Simulation summary

With r²SCAN, we obtain for Sr$_{2}$NiH$_{4}$ (space group C2/m) a volume of 15.2 Å³ per atom.
With r²SCAN, we obtain for Pd$_{2}$GaSb (space group Pmn2$_{1}$) a formation energy of -0.51 eV per atom.
Calculations on Pb2InSbO6 (space group R3) with an optimally tuned hybrid (PBE-based) yield a tuned share of exact exchange at short range of 20.3 % and a spread of the Wannier function that it's tuned on of 1.28 Å².
With GGA-PBEsol, we obtain for Sm$_{3}$Hg$_{5}$ (space group Cmcm) (remark: 4f moments left out) a net magnetic moment of 0.00 μB per atom.